Within HSE06, monoclinic Ni<sub>2</sub>FeSe<sub>3</sub> in P2<sub>1</sub>/m is found to have a theoretical band gap E<sub>g</sub> of 0.00 eV. Within r2SCAN+rVV10, rhombohedral La<sub>2</sub>Al<sub>2</sub>Se in R-3m is found to have a theoretical band gap E<sub>g</sub> of 0.00 eV. Within r2SCAN, Cu4Ge in Imma is found to have a theoretical band gap E<sub>g</sub> of 0.00 eV. Within HSE06, cubic Fr<sub>2</sub>AgBiF<sub>6</sub> in Fm-3m is found to have a theoretical band gap E<sub>g</sub> of 4.38 eV.